The removal of one surface atom as SiI(g) on Si(110) with top-site H termination (one H per top Si atom) and 7.2 I per nm² substituted for H (1.25 nm² supercell) was studied in rev-vdW-DF2//r2SCAN+rVV10 (remark: not checked against measurements; a rebuilt layer, which a real surface needn't reach; an upper bound), where its E_rem, lowest value among the sites found, any ligands sourced from the surface equals 4.87 eV.